Simulation summary

Task: estimate the PBEsol result for the neutral point defect V_Hf (site 2 of 2) in MgHf4Zr5 (space group P4/mmm, tetragonal) (40-atom cell).
Answer: density of states N(E) averaged over approximately E_F ± 0.4 eV 1.222 states/eV per atom

Q: What does r2SCAN give for the (10-11) surface of V2S3 (vanadium sesquisulfide) (space group R-3c, rhombohedral) (7.0 Å film) (remark: doubtful)?
A: The valence band maximum below the vacuum level is 5.4 eV.

Task: estimate the HSE06 result for the point defect Sc_Nb in L12 NbIr3 (1 in 8).
Answer: density of states N(E) averaged over approximately E_F ± 0.4 eV 0.266 states/eV per atom

Task: estimate the MACE-MPA-0 (machine-learned potential) result for a neutral O interstitial in Cd2SSe (space group R3m) (48-atom cell, from the pure elements).
Answer: defect formation energy -0.3 eV